Simulation summary

At the r²SCAN+rVV10 level, the band of the bend of OH bonded to Si (2 modes per cell) at the reacting site after the step O-H* + Si(nPr)Cl3 → O-SiCl3* + C3H8 on hydroxylated α-cristobalite SiO2(101) (single silanols, 4.9 OH/nm²) (in-plane cell area of 1.6 nm²) (remark: such values missed their lab check in r2SCAN+rVV10; the product may have lower forms; less sure, as it couples to atoms that were held) shows a harmonic wavenumber (intensity-weighted mean) of 862 cm-1 and a harmonic wavenumber with D in place of H of 640 cm-1.
According to HSE06 at r²SCAN's lattice, the Al_Si–C_i complex in diamond cubic Si (Fd-3m) (charge -1, Cs symmetry, local vibrational mode: the 3rd highest of 3, mostly of atoms other than the defect's C) has a harmonic wavenumber (64-site cell, one k-point) of 546 cm-1.